Calculations on the (11-20) surface plane of GaAlNP [R3m, No. 160] (3.5 Å thick layer) with PBE+D4 yield a VBM depth below vacuum of 4.87 eV.